We ran r2SCAN meta-GGA on orthorhombic Na₃Li₂AlSi₂O₈ in Cmce and found that its energy of formation is -2.69 eV/atom. When monoclinic Fe₉NbO₁₆ in P2₁ is calculated with r2SCAN+U, the energy of formation is -1.80 eV/atom. We ran DFT (PBE) on cubic NbRhSn in F4̄3m and found that its energy of formation is -0.48 eV/atom. We ran DFT (PBE) on cubic CuCr₂O₄ and found that its energy of formation is -1.60 eV/atom. Experimentally, CuCr2O4 (I41/amd) has a formation enthalpy of -1293 kJ/mol (298 K).